At the HSE level, the complex formed by a Sc-for-Si substitution and interstitial C (Sc_Si–C_i) in 4H-silicon carbide (4H polytype, charge 0, spin 1/2, on the quasi-cubic site of Si, about Cs symmetry, nucleus: Si with 4 C at 1.83 to 1.95 Å, 4.6 Å from the atom with the most spin) (remark: the isotropic part lacks core polarization) shows a weakest principal silicon-29 hyperfine coupling of -12.8 MHz, a ²⁹Si A-tensor principal component of second-largest magnitude of -13.1 MHz and a ²⁹Si HF tensor principal value Aii (largest in magnitude) of -18.3 MHz.